Calculations on CoCuGaSb (Pmc21) (-2% biaxial strain in the (001) plane) with PBEsol yield a DOS near EF (about ±0.2 eV) of 0.333 states/eV per atom, a total energy per atom referenced to zero strain of 3.259 meV atom⁻¹ and an average in-plane stress (σxx + σyy)/2 (tensile > 0) of -1.798 GPa. With optB88-vdW, we obtain for monoclinic SnWSe₄ (P2/m) (pressure: 3 GPa) a DOS near EF (about ±0.2 eV) of 0.359 states/eV per atom. With r2SCAN, we obtain for cubic Sn₂TiBiO₆ (Fm-3m) a DOS near EF (about ±0.2 eV) of 0.192 states/eV per atom. Calculations on rhombohedral La₂Au₄AgPb (R-3m) (using the La₂Au₄AgGa cell parameters) with PW91 yield a DOS near EF (about ±0.2 eV) of 0.408 states/eV per atom. Calculations on orthorhombic La₂ScNb (Pmm2) with vdW-DF-cx yield a DOS near EF (about ±0.2 eV) of 1.392 states/eV per atom. With revPBE, we obtain for orthorhombic TiTaNb₂Co₄ (Amm2) a DOS near EF (about ±0.2 eV) of 0.909 states/eV per atom. Calculations on hexagonal gallium telluride (P6₃/mmc) (using the GaSe cell parameters) with optB86b-vdW yield a DOS near EF (about ±0.2 eV) of 0.049 states/eV per atom. With PBEsol, we obtain for rhombohedral PbCdTe₂ (R-3m) a DOS near EF (about ±0.2 eV) of 0.137 states/eV per atom. Calculations on InGa (Pm-3m) with SCAN yield a DOS near EF (about ±0.2 eV) of 0.412 states/eV per atom and an average electron speed at the Fermi level of 15.02 10⁵ m/s. Calculations on cubic MgCu₂ (Fd-3m) with PBEsol yield a DOS near EF (about ±0.2 eV) of 0.408 states/eV per atom. With PBE, we obtain for SrHgBi (P63/mmc) a DOS near EF (about ±0.2 eV) of 0.473 states/eV per atom. Calculations on La2FeTiS6 (Fm-3m) (at 3 GPa) with PBEsol (remark: doubtful) yield a DOS near EF (about ±0.2 eV) of 0.227 states/eV per atom.